DFT results

r2SCAN+rVV10 predicts that LiZn4AuSi4F30 in P-1 has a formation energy of -2.83 eV per atom.
r2SCAN predicts that Ni3Ti-type HfPt3 has a formation energy of -1.17 eV per atom. Experimentally, HfPt3 (P63/mmc) has a formation enthalpy of -513 kJ/mol (298 K).
r2SCAN gives BiCuOSe in P4/nmm a formation energy of -0.72 eV per atom.
r2SCAN gives KNa2AuO2 in C2/c a formation energy of -1.18 eV per atom.
r2SCAN predicts that CsRb3MgF6 in R-3c has a formation energy of -3.14 eV per atom.
r2SCAN gives BaPtSe3 in Pnma a formation energy of -1.16 eV per atom.
HSE06 gives ZnAl2SiAs4 in I-4 a formation energy of -0.43 eV per atom.
r2SCAN gives InTa3S6 in P-62m a formation energy of -1.14 eV per atom.
r2SCAN predicts that ScZr3C2 in P2/m has a formation energy of -0.69 eV per atom.
r2SCAN predicts that Ti6Al2C5 in R-3m has a formation energy of -0.83 eV per atom.
r2SCAN+D4 predicts that Y5Cu2O4(OH)2Se2S2 in R-3m has a formation energy of -2.44 eV per atom.
r2SCAN gives Li2Al2Ta2O9 in P-3c1 a formation energy of -2.95 eV per atom.
r2SCAN gives CsSc3In2Se6 in P-1 a formation energy of -1.55 eV per atom.
r2SCAN predicts that TlSbO3 in P-31c has a formation energy of -1.39 eV per atom.
r2SCAN predicts that AlTaO4 in P3121 has a formation energy of -3.06 eV per atom.
rev-vdW-DF2 predicts that Y2CBr2 in R-3m has a formation energy of -1.40 eV per atom.